We ran r2SCAN on D022 niobium trialuminide and found that its C33 is 293.7 GPa, its C44 is 116.6 GPa, its ν<sub>VRH</sub> is 0.170, its polycrystalline longitudinal sound velocity is 7.974 km s⁻¹, its S-wave velocity of the polycrystalline material is 5.028 km s⁻¹ and its Debye temperature Θ<sub>D</sub> from the average sound velocity is 657.7 K.

We ran B3LYP on TaLaSr<sub>2</sub>O<sub>6</sub> in R-3, No. 148 and found that its C33 is 191.1 GPa, its C44 is 45.87 GPa, its ν<sub>VRH</sub> is 0.311, its polycrystalline longitudinal sound velocity is 5.569 km s⁻¹, its S-wave velocity of the polycrystalline material is 2.914 km s⁻¹ and its Debye temperature Θ<sub>D</sub> from the average sound velocity is 388.3 K.

When Ge2SeTe in R3m is calculated with rev-vdW-DF2, the C33 is 35.71 GPa, the C44 is 9.93 GPa and the ν<sub>VRH</sub> is 0.304.

When ZrRuCoSi2 in I-4m2 is calculated with PBEsol, the C33 is 340.5 GPa, the C44 is 97.64 GPa, the isotropically averaged Drude plasma energy is 4.401 eV, the intraband plasma energy for polarisation parallel to the basal plane is 3.763 eV, the Drude plasma energy ħω_p along the c axis is 5.458 eV and the direction-averaged resistivity scaling figure of merit (ρ<sub>0λ</sub>) is 13.37 10⁻¹⁶ Ω m².